First-principles data

At the PBEsol ΔSCF on HSE06 geometries level, a Zr atom (bonded to 6 O at 2.00 to 2.40 Å and 1 Al at 3.20 Å; 2.0 Å from the defect's centre; 0.4 Å into the amorphous ZrO2 from the interface) at an O vacancy (charge +1; spin moment 1 μB; 0.5 Å into the amorphous Al2O3 from the interface) in a stack of amorphous ZrO2 film on amorphous Al2O3 (remark: atoms' shifts narrowly missed their lab check; one small model of the interface; the mean of any spin-split line) shows a XPS binding-energy shift of Zr 3d from the same atom's defect-free value of -0.20 eV.
At the PBE0-D3(BJ)/SMD//B3LYP-D4 with no outer waters level, the aqueous conversion of [Cd(C2H4NO2)2(H2O)2] (distorted octahedral, singlet, ligand bound by 2 amine N and 2 carboxyl O) to [Cd(C2H4NO2)2] (tetrahedral, singlet, ligand bound by 2 amine N and 2 carboxyl O) (balanced by liquid water; ligand, in any protonation state: glycinate) (remark: not checked against measurements) shows a standard Gibbs energy change at 25 °C of 1.3 kJ mol⁻¹.
According to r²SCAN molecular dynamics, one impact of a neutral 5 eV H atom on MgO(100) surface without adsorbates (incident along the normal, aimed at a point 0.1 Å from the highest Mg atom, on a line that passes 0.10 Å from Mg at the top and 0.09 Å from O 2.1 Å below the top, slab at 0 K, at the moment of the greatest force on the projectile) (remark: one trajectory, not a mean) has a force experienced by the projectile of 19.0 eV/Å, a distance between the projectile and the nearest Mg atom of 1.09 Å, a depth of the projectile relative to the highest host atom (positive below, negative above) of -1.02 Å and a projectile kinetic energy Ek of 0.09 eV.
At the TASK level, N at the O site near the GaN(0001) interface with Al2O3 on top (interface 1 between GaN (Ga face, (0001)) and amorphous Al2O3, 2.7 Å into the Al2O3, 3 Al nearest neighbours) (remark: one site in one model; the same calculation in HSE06 missed its lab check) shows an ε(0/-1) − E_VBM, GaN of 0.92 eV.
At the RPBE on rescaled r²SCAN geometries level, C trapped at a vacancy of N in TiN (Fm-3m) (C next to 6 Ti, including the vacancy's formation, C taken from diamond, removed N referred to the pure element) (remark: not checked against measurements) shows a solution energy without ZPE correction of 1.06 eV.
At the r²SCAN with semicore states level, a Ga atom (bonded to 4 O at 1.82 to 1.95 Å) in amorphous gallium zinc oxide with an atomic Ga:Zn ratio of 5:1 (quenched sample no. 3, free of defects) (remark: such values missed their lab check; a learned potential made the glass) shows a gallium-71 quadrupolar coupling C_Q of 25.6 MHz.
According to ωB97M-V//ωB97X-D3(BJ), the prereaction complex for gas-phase formation of BBr2OCH(CH3)2 and HBr from BBr3 and CH3CH(CH3)OH by protonolysis (S = 0) (remark: not checked against measurements) has a H(298 K) − ΣH(free reactants, 298 K) of -71.4 kJ mol⁻¹.
According to r2SCAN, Al on Zn's site in wurtzite ZnO (P63mc) (charge +1, C3v symmetry, local vibrational mode: the 4th highest of 5, 2-fold degenerate, in a phonon gap) (remark: its lab check passed, but had no case like this) has a mode frequency (harmonic) of 306 cm^-1.
At the r²SCAN+rVV10 level, a C atom (bonded to 2 N, and to Ti of the surface) of intact adsorbed 1,3-dimethylimidazol-2-ylidene on hydroxylated anatase TiO2(001), with 4.7 terminal OH per nm² (coverage 0.78 per nm²) (remark: the real surface's full reconstruction is left out; at best metastable, as a reacted form is lower) shows an internuclear distance of the carbon-nitrogen bond of 1.36 Å, a length of the C-Ti bond to the substrate of 2.29 Å and a vertical distance above the highest heavy atom of the adsorbate-free surface of 0.8 Å.
According to HSE06, In-site W (W_In) in InP (neutral charge state with 1 unpaired electron) (remark: from a small supercell, whose images affect the defect strongly) has a d_W–P (4 nearest P) of 2.37 Å and a W–P stretching force constant for the 4 nearest P neighbors of 9.5 eV/Å².
At the HSE06 ΔSCF on r²SCAN+rVV10 geometries level, an S atom (in C4H9S; bonded to C, and to Zr of the surface; accepting an H bond from O) of reacted BuSH (split into C4H9S (on Zr) and H (on O)) on clean monoclinic ZrO2(-111) surface (adsorbate coverage of 0.75 per nm²) (remark: its lab check passed, but had no case like this; other products may be lower) shows a S 2p3/2 BE (vs. E_vac of the adsorbate-free surface, one-point calibration to experiment) of 166.40 eV.
According to RPBE//rev-vdW-DF2, the reaction Ru(chd)(CO)3* → Ru(CO)3* + chd* on Ru(10-15) precovered with 11.8 H per nm² (1.69 nm² cell, chd: 1,3-cyclohexadiene) (remark: the clean surface was searched harder than the layer; DFT didn't follow the whole path; it binds differently on the clean surface; the clean surface's value is doubtful) has a ΔΔE_TS (covered − clean, each vs. gas phase) of 2.18 eV.
At the r2SCAN level, interstitial H in amorphous In-La-O with an In/La atomic ratio of 5/1 (12 sampled electron trap sites, EF at the CBM) (remark: a learned potential made the glass; not checked against measurements) shows a site fraction with stable q = +1 of 100 %.
At the r²SCAN+rVV10 level, a polar o-phase (Pca21) HfO2 (100) film with 6 layers of metal ions and vacuum on both sides (polar axis [001], bare (1×2) slab, 2 Sm on Hf sites and 1 oxygen vacancy per 51 Å², dopants in the topmost cation layer) (remark: not checked against measurements; the doped film is only metastable) shows a mean CN_eff(Sm) of 4.85, an average bond length around samarium of 2.299 Å, an average Bader charge of Sm of 2.13 e, a min. Sm–Sm pair distance of 4.43 Å, a minimum distance r_min from Sm to the O vacancy site of 2.45 Å and an average change in the vectors between bonded atoms far from any dopant of 0.02 Å.
At the HSE06 level, the Al–vacancy pair (Al_Si–Va_Si) in Si (lowest-energy configuration for each charge state) (remark: it may have changed its form) shows an E_f(strained) − E_f(unstrained) for q = +1 at EF = E_VBM, hydrostatic ΔV/V0 = -1.5% of -149 meV, a formation energy shift for q = +1 at EF = EV under -2% in-plane biaxial strain on (001), energetically preferred orientation of -246 meV, a formation energy shift for q = +1 at EF = EV under +2% in-plane biaxial strain on (001), energetically preferred orientation of 165 meV and a strain-induced shift in formation energy for the lowest-energy defect orientation, uniaxial stress along [110], -1% strain, q = +1, EF = E_VBM of -5 meV.
At the HISS level, F on O's site next to a vacancy of O in α-quartz SiO2 (P3221) (net spin 1 μB at charge +2 and 0 μB at charge +1, in a metastable form at charge +2) (remark: one charge is never the lowest (negative U); the pair isn't bound at some charges; from an extrapolated curve; such barriers missed their lab check, and real ones can be far lower) shows a Marcus activation energy for hole capture by the defect in charge state +1 of 0.36 eV.